Calculated properties

crystal  space group  case  functional  theoretical band gap [eV]
TaVGe  P6̄2m  -  HSE06  0.00
Ir₅RhSi₄  C2/m  -  optB88-vdW  0.00
V₃MoS₅Se₃  P3m1  at the lattice parameters of W₃MoS₅Se₃  PBEsol  0.00
GaB3Sb2As2  Cm  -  HSE06  0.42